formula; symmetry; system; theory; remark; result
In3GaAs4; Pmm2; +2% (001) biaxial strain, out-of-plane dimension fixed; PBEsol; -; "elastic strain energy 7.620 meV/atom; direction-averaged in-plane stress σip (positive for tension) 2.369 GPa"
SnGe7; R3; (0001) biaxial strain, ε = +3.6%; PET-MAD-S 1.6 (machine-learned potential); -; "elastic strain energy 15.79 meV/atom; direction-averaged in-plane stress σip (positive for tension) 3.235 GPa"
GeSe; -; sheet, +4.8% uniaxial strain along a shortest lattice vector; PBEsol; -; "elastic strain energy 11.72 meV/atom; uniaxial stress (tension positive) 2.026 N/m"
Na4TiP2O9; Cmme; shear strain of +4.5% between the [010] and [100] directions; PBEsol; -; "elastic strain energy 1.165 meV/atom; τ_shear 0.885 GPa"
CoFe; C2/m; uniaxially strained by +3% along [010]; EAM (force field); -; "elastic strain energy 5.543 meV/atom; uniaxial tensile stress (negative in compression) 5.377 GPa"
hcp Mg; -; +2% (0001) biaxial strain, out-of-plane dimension fixed; PET-OMAD-S (machine-learned potential); -; "elastic strain energy 4.612 meV/atom; direction-averaged in-plane stress σip (positive for tension) 1.567 GPa"
Ni4Si3Ge; Pm; (010) biaxial strain, ε = -3.6%; PBE; doubtful; elastic strain energy 16.54 meV/atom
Nb3AsP2; C2; +1.6% (001) biaxial strain, out-of-plane dimension fixed; PBEsol; -; "elastic strain energy 11.26 meV/atom; direction-averaged in-plane stress σip (positive for tension) 7.084 GPa"
Si2GeO6; C222; (001) biaxial strain, ε = +1%; LDA; -; "elastic strain energy 0.870 meV/atom; direction-averaged in-plane stress σip (positive for tension) 1.120 GPa"
Bi2InSbTe6; -; two-dimensional structure, both in-plane lattice constants changed by +0.5%; PBE; -; "elastic strain energy 0.223 meV/atom; mean in-plane stress (σxx + σyy)/2 (negative in compression) 0.325 N/m"
PtZrSSe3; -; sheet, +0.75% biaxial strain in its plane; PBE; -; "elastic strain energy 0.878 meV/atom; mean in-plane stress (σxx + σyy)/2 (negative in compression) 0.588 N/m"
SrPbRu2O6; I-42m; -1% biaxial strain in the (110) plane; MACE-MPA-0 (machine-learned potential); -; "elastic strain energy 1.810 meV/atom; direction-averaged in-plane stress σip (positive for tension) -2.294 GPa"
In8P3As5; Pm; -1% biaxial strain in the (001) plane; PET-OMat-S+D3(BJ) (machine-learned potential); -; "elastic strain energy 2.036 meV/atom; direction-averaged in-plane stress σip (positive for tension) -1.214 GPa"
chalcopyrite BeSnAs2; -; uniaxially strained by +1% along [110]; LDA; -; "elastic strain energy 0.768 meV/atom; uniaxial tensile stress (negative in compression) 1.167 GPa"
WCo2Ni2Si7; R3m; (0001) biaxial strain, ε = +1%; GFN1-xTB (tight binding); doubtful: it relaxed to a cell whose proportions differ from the given one's by over 8%; "elastic strain energy 1.718 meV/atom; direction-averaged in-plane stress σip (positive for tension) 1.631 GPa"
LiNaClBr; R3m; +3% (0001) biaxial strain, out-of-plane dimension fixed; PBE; -; "elastic strain energy 6.601 meV/atom; direction-averaged in-plane stress σip (positive for tension) 1.492 GPa"
Mg3ZnO4; P3m1; (11-20) biaxial strain, ε = +3%; rigid-ion Morse (force field); -; "elastic strain energy 9.439 meV/atom; direction-averaged in-plane stress σip (positive for tension) 4.520 GPa"
ZnMnTe2; Pmmm; +2.25% (010) biaxial strain, out-of-plane dimension fixed; PBEsol; doubtful; elastic strain energy 9.038 meV/atom
WTiSi2; Pm; uniaxially strained by +1.6% along [100]; PET-MAD-S 1.6 (machine-learned potential); doubtful: it relaxed to a cell whose proportions differ from the given one's by over 8%; "elastic strain energy 3.467 meV/atom; uniaxial tensile stress (negative in compression) 4.715 GPa"
Hg2SSe; P-4m2; (001) biaxial strain, ε = -0.5%; PBE; -; "elastic strain energy 0.186 meV/atom; direction-averaged in-plane stress σip (positive for tension) -0.196 GPa"
calomel (HgCl); -; (100) biaxial strain, ε = -1%; LDA; -; "elastic strain energy 0.561 meV/atom; direction-averaged in-plane stress σip (positive for tension) -0.354 GPa"
Zn2Sn3O8; P6_3mc; (0001) biaxial strain, ε = -2%; SevenNet-0 (machine-learned potential); -; "elastic strain energy 9.108 meV/atom; direction-averaged in-plane stress σip (positive for tension) -5.814 GPa"
CuCrS2; R3m; (0001) biaxial strain, ε = +3%; PET-OMat-S (machine-learned potential); -; "elastic strain energy 13.65 meV/atom; direction-averaged in-plane stress σip (positive for tension) 4.327 GPa"
clinoenstatite (MgSiO3); -; uniaxially strained by +1.2% along [100]; PBEsol; -; "elastic strain energy 0.856 meV/atom; uniaxial tensile stress (negative in compression) 2.206 GPa"